Within DFT-PBE, indium niobate (InNbO₄) [P2₁/c] is found to have a calculated direct band gap of 2.373 eV. Within DFT-PBE, KScSn2O6 [Amm2] (on the lattice of KScTi2O6) is found to have a calculated direct band gap of 3.135 eV. Within DFT-PBE, Ga₃P₂N [Cc] (uniaxial strain ∥ [010]: -1.6%) is found to have a calculated direct band gap of 0.964 eV. TiSiC2 [P3m1] (+2% biaxial strain in the (0001) plane) was studied in DFT (LDA), where its calculated direct band gap equals 0.879 eV.